reaction H2* → 2 H* on Si-terminated TaSi2(10-12) precovered with 9.2 Cl per nm², 1.53 nm² cell | harmonic transition-state theory on optB88-vdW//rev-vdW-DF2 (remark: the same calculation in rev-vdW-DF2 missed its lab check on clean surfaces' barriers; the surface itself rearranges; the layer rearranges into a lower form than its reference; the layer has a lower arrangement that the search missed; counts from the reactant's rearranged layer; the top may be too high, as its layer is in a higher form than the reactant's; may include a further rebuilding of the surface; the layer is metastable; getting through the layer probably has a higher barrier) | log10 of the rate constant of the forward reaction in s⁻¹ at 200 °C: 3.6 | log10 of the rate constant of the forward reaction in s⁻¹ at 300 °C: 4.6 | log10 of the rate constant of the forward reaction in s⁻¹ at 400 °C: 5.3
a free-standing (001) film of 6 cation layers cut from monoclinic (P21/c) HfO2, 2×1 cell, bare, doped with 2 Sm for Hf and 1 O vacancy per 53 Å² cell, dopants in the outermost cation layer | PBEsol on r2SCAN+rVV10 geometries (remark: not checked against measurements; includes a lasting rearrangement of the host) | Sm solution energy with bixbyite Sm2O3 as source and monoclinic HfO2 as sink: -0.462 eV per Sm | doping-induced change in the vacuum level difference (dopant-side surface minus opposite surface): -1.34 eV
4H-carborundum, (Ga_{Si} + Ga_{Si}) complex, 4H polytype, charge -1, spin 1/2, on the hexagonal site of Si and the hexagonal site of Si, about Cs symmetry, nucleus: C with 4 Si at 1.88 to 1.89 Å, 6.15 Å from the atom with the most spin, mean of 2 alike | DD-PBE0 on HSE06 geometries | isotropic HFCC for ¹³C: 4.29 MHz | ¹³C anisotropic hyperfine parameter b (A∥ = a + 2b): 2.56 MHz | integrated spin magnetization in the atom's Voronoi volume: 0.023 electrons
zinc blende indium monophosphide in F-43m, (Va_{P} + Sn_{In}) complex, in its lowest form at each charge | DFT (r2SCAN) | lowest principal elastic dipole moment at charge +2 and EF = Ev (positive sign: defect expands the lattice): 2.6 eV | second-largest principal value of the elastic dipole tensor Pij at q = +2 with the Fermi level at the valence band edge (positive sign for expansion): 2.9 eV | largest principal value of the elastic dipole tensor in charge state +2 with the Fermi level at the VBM (positive for lattice expansion): 2.9 eV
reconstructed a-SiO2 surface with F, one impact of a neutral 5 eV Cl atom, incident along the normal, on a line that passes 0.56 Å from F 1.4 Å below the top and 0.92 Å from Si 2.3 Å below the top, slab at 0 K, depths below the host's highest atom, negative above it | r2SCAN molecular dynamics (remark: one trajectory, not a mean; a learned potential made the glass) | depth of the impinging particle after 124.2 fs of simulation time: 0.94 angstrom | depth of the impinging particle after 166.2 fs of simulation time: 1.00 angstrom | depth of the impinging particle after 250.2 fs of simulation time: 0.31 angstrom | depth of the impinging particle after 280.2 fs of simulation time: -0.33 angstrom | depth of the impinging particle after 304.2 fs of simulation time: -0.94 angstrom | depth of the impinging particle after 352.2 fs of simulation time: -2.16 angstrom
the 180° domain wall on (10-10) in R3c LiTaO3, the X wall, at +1% biaxial strain across the polar axis | HSE06 on r2SCAN+rVV10 geometries (remark: not checked against measurements; the cell's two walls differ) | DW migration barrier (whole wall, one step): 8.8 mJ/m²
amorphous oxide with a metal composition of In:Ga:Zn = 1:3:6, O atom (bonded to 2 In and 2 Zn; 2.54 Å from the defect) at an O vacancy holding two H (charge +2; as one H on metal and a hydroxyl; the missing O was bonded to 3 In and 1 Zn; nearest metals In at 2.2 Å, In at 2.4 Å, Zn at 2.5 Å, In at 3.1 Å and In at 3.2 Å) | DFT (r2SCAN) (remark: not checked against measurements; a learned potential made the glass; without the cell's charged background, about 0.2 eV higher per unit of positive charge; with the core hole its sign may differ) | initial-state O 1s core-level binding energy shift relative to the O average in the defect-free film: 0.34 eV | initial-state O 1s core-level shift (CLS) from the same atom's binding energy in the pristine structure: -0.09 eV
dititanium nitride (Ti2N) in P4_2/mnm, Y diffusion by exchange with a vacancy, on Ti's site, paired with a vacancy of Ti | PBEsol on r2SCAN geometries (remark: not checked against measurements) | solute–vacancy binding energy (positive = attractive): 0.37 eV
potassium metatantalate (KTaO3) in Pm-3m, cubic perovskite structure, in tension along [100], other stresses relaxed | DFT (r2SCAN) (remark: past the first instability in r2SCAN) | ρv² of the slowest elastic wave at 1% elongation: 104.9 GPa | ρv² of the slowest elastic wave at 2.5% elongation: 101.1 GPa | ρv² of the slowest elastic wave at 5% elongation: 94.8 GPa | ρv² of the slowest elastic wave at 10% elongation: 82.9 GPa | ρv² of the slowest elastic wave at 17.5% elongation: 32.6 GPa
iridium monosilicide (IrSi) in Pnma, interstitial Os diffusion, axes b < a < c | RPBE on r2SCAN geometries (remark: not checked against measurements) | migration energy along [010]: 2.07 eV | barrier to migration parallel to the (001) plane: 2.40 eV | migration barrier in all three dimensions: 2.45 eV | transition-state solution energy of Os, highest saddle, vs. elemental bulk Os: 4.64 eV
clean monoclinic ZrO2(-111) surface, C atom (bonded to 3 H and Al) of intact adsorbed AlMe2Cl, coverage 0.75 per nm² | PBEsol ΔSCF on r2SCAN+rVV10 geometries (remark: not checked against measurements) | C 1s photoelectron binding-energy shift ΔEb, taking C bonded to 3 H and Al in gaseous AlCl(CH3)2 as zero: -1.59 eV
CH3C(CH)CH* → CH3C(C)CH* + H* on Al/Cu-terminated θ-CuAl2(101) | harmonic transition-state theory on RPBE//rev-vdW-DF2 (remark: the surface itself rearranges) | log10 of the rate constant of the forward reaction in s⁻¹ at 200 °C: -1.1 | log10 of the rate constant of the forward reaction in s⁻¹ at 300 °C: 1.3 | log10 of the rate constant of the forward reaction in s⁻¹ at 400 °C: 3.1
Al(CH3)2* → Al(CH3)* + CH3* on Al-terminated Ni2Al3(10-11) | RPBE//rev-vdW-DF2 (remark: this method puts whole depositions too far uphill) | ΔE of reaction with adsorbates at infinite separation: -0.75 eV
O3* → O2* + O* on Ru(10-15) precovered with 1.2 dmpd nm⁻², 1.69 nm² cell, dmpd: 2,4-dimethylpentadienyl | rev-vdW-DF2 (remark: this method missed its lab check on clean surfaces' barriers; an adsorbed state may be short-lived; it may split as it lands; no saddle was found on the path) | Ea along the proposed path (from the adsorbed reactant): 0.00 eV | proposed-path E_max relative to infinitely separated product adsorbates: 3.34 eV
Cu2Al3 in P-3m1, randomly placed Cu atoms on Al sites, 6.0 per 100 lattice sites, or 10% of the Al sites | DFT-PBEsol | typical dNN(Cu–Cu): 2.58 angstrom | typical shortest Cu–Al distance for each Cu atom: 2.44 angstrom | typical dNN(Al–Al): 2.77 angstrom
cleavage of the Si–Ge bond by aqueous OH⁻ in the SiF3-Ge(GeH3)3 cluster model of SiGe, 3 further explicit waters, etchant at 1 mol/L, associative path | LC-ωPBE-D3(BJ)/SMD//B3LYP-D4 (remark: this method missed its lab check) | ΔG for forming the first intermediate, an adduct, from the separate reactants at 25 °C: -63.3 kJ/mol | G(TS2) − G(separated reactants) for the Si–Ge bond-breaking step at 25 °C: -16.6 kJ/mol | ΔG of the second intermediate vs. separated reactants (bond broken, new group bound to the center, 25 °C): -19.0 kJ/mol | ΔG(TS3, Si–O formation) vs. separated reactants at 25 °C: -13.7 kJ/mol | INT3 free energy at 25 °C referenced to infinitely separated reactants (after bond scission, with a new group on the reaction center): -33.2 kJ/mol | ΔG‡ of TS4 (H transfer) measured from the separated reactants at 25 °C: -23.2 kJ/mol